Simulation summary

Formula	Space group	Functional	Remark	Energy of mixing from Li3Sb and Li3As in the Fm-3m structure [meV/atom]
orthorhombic Li9Sb2As	Immm	HSE	doubtful: it includes the strain energy of another functional's geometry	5.247